## NiRhW2 (space group Pmm2)
r2SCAN+rVV10 results
formation energy from the elements: -0.02 eV per atom

## BaTl2Te4 (space group Cccm)
rev-vdW-DF2 results
formation energy from the elements: -0.64 eV per atom

## HfZr2TiN2 (space group Amm2)
SevenNet-0 (machine-learned potential) results
formation energy from the elements: -1.24 eV per atom

## Zn2MgSSe2 (space group I-4m2)
PBEsol+D3(BJ) results
remark: doubtful: it includes the strain energy of another functional's geometry
formation energy from the elements: -0.85 eV per atom

## Al2ScYN4 (space group P4mm)
LDA results
remark: doubtful: it includes the strain energy of another functional's geometry
formation energy from the elements: -1.91 eV per atom

## PdCaO3 (space group Cmcm)
r2SCAN results
formation energy from the elements: -1.69 eV per atom

## TiHf3C2Si2 (space group P3m1)
LDA results
remark: doubtful: it includes the strain energy of another functional's geometry
formation energy from the elements: -0.84 eV per atom

## Au2BaSiSe2Te2 (space group C2)
rev-vdW-DF2 results
remark: doubtful: it includes the strain energy of another functional's geometry
formation energy from the elements: -0.56 eV per atom

## BaLi2O2 (space group P-3m1)
MACE-MPA-0 (machine-learned potential) results
formation energy from the elements: -2.07 eV per atom

## RbCsH2Te2 (space group Pm)
HSE06 results
remark: doubtful: it includes the strain energy of another functional's geometry
formation energy from the elements: -0.61 eV per atom

## ZrLu3 (space group Pm-3m)
rev-vdW-DF2 results
formation energy from the elements: 0.05 eV per atom

## HfV2C3 (space group P-3m1)
BEEF-vdW results
formation energy from the elements: -0.57 eV per atom